Simulation summary

compound, case, theory, result
"(Mg, Hf)-codoped w-Al0.75Sc0.25N with Mg on 8.33% and Hf on 8.33% of cation sites", "stress-free, one quasi-random Al28Sc12Hf4Mg4N48 cell", r2SCAN+rVV10, average AIM (Bader) charge of Al 2.49 e; average AIM (Bader) charge of Hf 2.32 e; average AIM (Bader) charge of Sc 1.89 e; average AIM (Bader) charge of Mg 1.70 e; average AIM (Bader) charge of N -2.26 e
wurtzite AlN with Li on 4.17% of the cation sites and Hf on 8.33% of the cation sites, "stress-free, one quasi-random Al42Hf4Li2N48 cell", r2SCAN+rVV10, average AIM (Bader) charge of Al 2.50 e; average AIM (Bader) charge of Hf 2.33 e; average AIM (Bader) charge of Li 0.87 e; average AIM (Bader) charge of N -2.42 e
wurtzite AlN doped with 16.7% In on the cation sites, "(0001) film at +3% biaxial strain, one quasi-random Al40In8N48 cell", r2SCAN+rVV10, average AIM (Bader) charge of Al 2.49 e; average AIM (Bader) charge of In 1.56 e; average AIM (Bader) charge of N -2.34 e
rs-AlN with 4.17 cation% Gd, "stress-free, one quasi-random Al46Gd2N48 cell", r2SCAN+rVV10, average AIM (Bader) charge of Al 2.54 e; average AIM (Bader) charge of Gd 1.87 e; average AIM (Bader) charge of N -2.51 e
"monoclinic (P21/c) HfO2 with Al on 12.5% of the cation sites and compensating vacancies on 3.12% of the O sites, with the dopants clustered on neighbouring sites", "stress-free, Hf28Al4O62 cell", r2SCAN+rVV10, average AIM (Bader) charge of Al 2.59 e; average AIM (Bader) charge of Hf 2.71 e; average AIM (Bader) charge of O -1.39 e
oxygen-doped wurtzite Al0.75Sc0.25N (12.5% of the anion sites) with 4.17% compensating cation vacancies, "stress-free, one quasi-random Al34Sc12N42O6 cell", r2SCAN+rVV10, average AIM (Bader) charge of Al 2.50 e; average AIM (Bader) charge of Sc 1.91 e; average AIM (Bader) charge of N -2.33 e; average AIM (Bader) charge of O -1.67 e
zincblende Al0.83Sc0.17N containing compensating cation vacancies (2.08% of cation sites) and nitrogen vacancies (2.08% of nitrogen sites), "stress-free, one quasi-random Al39Sc8N47 cell", r2SCAN+rVV10, average AIM (Bader) charge of Al 2.48 e; average AIM (Bader) charge of Sc 1.87 e; average AIM (Bader) charge of N -2.38 e
"zinc and silicon co-doped AlN, rocksalt phase, at 16.7% and 16.7% of the cation sites, respectively", "stress-free, one quasi-random Al32Zn8Si8N48 cell", r2SCAN+rVV10, average AIM (Bader) charge of Al 2.54 e; average AIM (Bader) charge of Si 3.14 e; average AIM (Bader) charge of Zn 1.22 e; average AIM (Bader) charge of N -2.42 e
"(Mg, Si)-codoped w-AlN with Mg on 16.7% and Si on 16.7% of cation sites", "(0001) film at -1% biaxial strain, one quasi-random Al32Mg8Si8N48 cell", r2SCAN+rVV10, average AIM (Bader) charge of Al 2.50 e; average AIM (Bader) charge of Mg 1.69 e; average AIM (Bader) charge of Si 3.15 e; average AIM (Bader) charge of N -2.47 e
"scandium-doped AlN, hexagonal BN-like polymorph with planarity enforced, 41.7% cation-site doping", "clamped to the wurtzite phase's (0001) plane at +2% biaxial strain, one quasi-random Al28Sc20N48 cell", r2SCAN+rVV10, average AIM (Bader) charge of Al 2.51 e; average AIM (Bader) charge of Sc 1.86 e; average AIM (Bader) charge of N -2.24 e
"lanthanum-doped zinc blende Al0.83Sc0.17N, 2.08 at.% on the cation sublattice", "stress-free, one quasi-random Al39Sc8LaN48 cell", r2SCAN+rVV10, average AIM (Bader) charge of Al 2.49 e; average AIM (Bader) charge of Sc 1.86 e; average AIM (Bader) charge of La 1.76 e; average AIM (Bader) charge of N -2.37 e
wurtzite Al0.67Sc0.33N doped with 16.7% In on the cation sites, "stress-free, one quasi-random Al24Sc16In8N48 cell", r2SCAN+rVV10, average AIM (Bader) charge of Al 2.49 e; average AIM (Bader) charge of Sc 1.89 e; average AIM (Bader) charge of In 1.53 e; average AIM (Bader) charge of N -2.13 e